Cs2BaVI6 in P21/c
functional: PBE
calculated band-gap energy: 1.24 eV

tetragonal cesium magnesium hydride Cs₂MgH₄ in I4/mmm, no. 139
functional: DD-RSH-CAM with spin-orbit coupling
calculated DD-RSH-CAM Eg(min. direct) − Eg(fundamental): 0.20 eV

cubic Lu-Ir-Al compound Lu₂IrAl in Fm3̄m, no. 225
functional: PBE
E_form: -0.62 eV per atom

rhombohedral iron aluminum oxide FeAl₃O₆ in R3, no. 146
functional: r2SCAN+U
largest atom-resolved magnetic moment: 3.94 μ_B
magnetization: 0.00 T
magnetic energy difference ΔE = E_other − EFM (lowest-energy other order): -84.3 meV per magnetic atom

AuCl in Cmme
functional: r2SCAN+D4
density: 7.71 g cm⁻³
E_compound − E_competing phases: 14 meV per atom
lab value: AuCl (orthorhombic): density 7.6 g/cm³ (298 K)

CeIr4Be4 in P42/nmc
functional: r2SCAN
E_form: -0.65 eV per atom

Zr2TaAlB8 in P6/mmm
functional: r2SCAN
density: 6.92 g cm⁻³
E_compound − E_competing phases: 52 meV per atom
E_coh: 6.73 eV per atom
total DOS at the Fermi energy: 0.20 per eV per atom

tetragonal lithium rhenium oxide LiReO₄ in I4̄, no. 82
functional: optB86b-vdW
E_form: -1.93 eV per atom
lab value: LiReO4 (phase not stated): formation enthalpy -1060.4 kJ/mol (298.15 K)

hexagonal Eu₃SiO₅ in P6₃mc, no. 186
functional: r2SCAN
modulus of elasticity in shear: 43 GPa
Young's modulus E: 112 GPa

NiMnO2 in R-3m
functional: r2SCAN+U
calculated band-gap energy: 2.36 eV

orthorhombic Ti-Ir-Al compound TiIrAl in Pnma, no. 62
functional: PBE
density: 9.87 g cm⁻³
E_coh: 6.16 eV per atom
total DOS at the Fermi energy: 0.59 per eV per atom

monoclinic NaAg₄S₂I in Cm, no. 8
functional: r2SCAN+rVV10
calculated band-gap energy: 0.94 eV

LaNiPt4 in P6/mmm
functional: r2SCAN
remark: the magnetic order is undecided
largest atom-resolved magnetic moment: 0.41 μ_B
magnetization: 0.05 T
magnitude of the spin polarisation of the Fermi-level density of states: 4 %
magnetic energy difference ΔE = E_other − EFM (lowest-energy other order): 3 meV per magnetic atom

trigonal calcium hafnium chloride CaHfCl₆ in P312, no. 149
functional: r2SCAN+rVV10
E_form: -2.41 eV per atom

hexagonal titanium tin sulfide Ti₅SnS₄ in P6̄m2, no. 187
functional: PBE
magnetic moment: 0.00 μB/atom

Mg2Al2Se5 in P21
functional: r2SCAN+rVV10
magnetic moment: 0.00 μB/atom